Calculated properties

rhombohedral Ta3C2 in R-3m was studied in DFT (PBEsol), where its volume equals 13 A^3/atom.

Within hybrid DFT (HSE06), rhombohedral Ca2PtB in R3m (remark: doubtful: it includes the strain energy of another functional's geometry) is found to have a formation energy from the elements of -0.4 eV per atom.

Within hybrid DFT (HSE06), rhombohedral InGa5TlSb7 in R3m is found to have a formation energy from the elements of -0.2 eV per atom.

Mo3WSe12 in P-1 was studied in PET-MAD-S 1.6 (machine-learned potential), where its frequency of the lowest Γ-point optical mode (negative values denote imaginary frequencies) equals 26.69 cm^-1.

Within HISS, rhombohedral Cd4Zn3S5Te2 in R3m ((0001)-plane biaxial strain: -0.5%) is found to have a volume of 25 A^3/atom.

Within DFT (r2SCAN), tetragonal sodium cobalt oxide in P4/nmm (remark: not the ground state) is found to have a volume of 13 A^3/atom.

MgLaNi2Ga2 in P-3m1 was studied in PET-OMat-S (machine-learned potential), where its frequency of the lowest Γ-point optical mode (negative values denote imaginary frequencies) equals 81.84 cm^-1.

Within MACE-MPA-0+D3(BJ) (machine-learned potential), cubic BeCd3Se4 in P-43m is found to have a volume of 25 A^3/atom.

Within DFT (PBEsol), hexagonal HfAlB4 in P6/mmm ((1+1) SL) is found to have a N(E) within ~0.4 eV of EF of 0.188 states/eV per atom, a direction-averaged Drude plasma frequency of 5.532 eV, an intraband plasma energy for polarisation parallel to the basal plane of 5.502 eV, a Drude plasma energy ħω_p along the c axis of 5.593 eV, a direction-averaged resistivity scaling figure of merit (ρ0λ) of 12.31 10⁻¹⁶ Ω m² and a basal-plane ρλ of 11.89 10⁻¹⁶ Ω m².

Within hybrid DFT (HSE06), Rb2NaInBr4 in P2/m is found to have a calculated E_gap of 3.6 eV.

Within DFT (r2SCAN), tetragonal CsMgTlF4 in I4mm is found to have a calculated E_gap of 4.9 eV.

tetragonal TiNbMoCu5 in P4/mmm was studied in HSEsol, where its calculated E_gap equals 0.0 eV.